Calculated properties

At the r2SCAN meta-GGA level, the V_Ta–He complex in tantalum nitride (TaN) [P-6m2] (6 N and 8 Ta around the helium atom) shows a nearest He–N separation of 2.34 Å, a nearest He–Ta separation of 2.78 Å and an off-centre distance of helium from the closest ideal tantalum site (vacated) of 0.00 Å.